Simulation summary

| Formula | Case | Theory | Remark | Calculated smallest direct gap [eV] |
|---|---|---|---|---|
| Bi<sub>2</sub>Te<sub>2</sub>S | two-dimensional (2D) nanosheet, bilayer, 180° twist, Te on top of S | r2SCAN+rVV10 | - | 0.961 |
| boron nitride (BN) | two-dimensional (2D) nanosheet, bilayer, 0° twist, N atop B | non-SCC DFTB+LJ (tight binding) | - | 3.938 |
| molybdenum(IV) telluride (MoTe<sub>2</sub>) | two-dimensional (2D) nanosheet, 2L, parallel orientation, Te eclipsing Te | HSE06@PBE | doubtful: the step to a band edge, which was taken from another method's bands, may not hold here | 1.705 |
| ordered In<sub>0.5</sub>Ga<sub>0.5</sub>S | two-dimensional (2D) nanosheet, bilayer, 180° twist, S on top of Ga | HSE06@PBE | - | 2.287 |
| tungsten(IV) sulfide (WS<sub>2</sub>) | two-dimensional (2D) nanosheet | DFT-LDA | - | 1.909 |
| WSeTe | two-dimensional (2D) nanosheet, bilayer, 180° twist, Se on top of Te | HSE03 | - | 1.024 |
| Bi2Se2Te | sheet, two layers, parallel, Se over Bi | HSE06@PBE | - | 1.339 |
| boron monophosphide (BP) | two-dimensional (2D) nanosheet | GFN1-xTB (tight binding) | - | 0.849 |
| tungsten(IV) selenide (WSe<sub>2</sub>) | two-dimensional (2D) nanosheet, bilayer, one layer rotated by 180°, Se at the hollow site | HSE06@PBE | - | 2.299 |
| molybdenum(IV) selenide (MoSe<sub>2</sub>) | two-dimensional (2D) nanosheet, bilayer, one layer rotated by 180°, Se at the hollow site | DFT (PBEsol) | - | 1.536 |
| VPO3 | sheet | r2SCAN+rVV10 | doubtful: a missing or small moment may come from starting with too little spin, or none | 0.296 |
| InGaSe2 | sheet | DFT (PBEsol) | - | 1.590 |
| Sb<sub>2</sub>SeTe<sub>2</sub> | two-dimensional (2D) nanosheet | HSE06 hybrid DFT | - | 1.244 |
| MoSTe | two-dimensional (2D) nanosheet, bilayer, 0° twist, S at the hollow site | r2SCAN meta-GGA | doubtful: the gap is so narrow that the bands may be crossed or inverted | 0.383 |
| MoS2 | sheet, two layers, turned 180°, S over S | HSE06 hybrid DFT | - | 2.413 |
| Sb<sub>2</sub>Se<sub>2</sub>Te | two-dimensional (2D) nanosheet, 2L, parallel orientation, Se eclipsing Se | HSE06@PBE | - | 0.627 |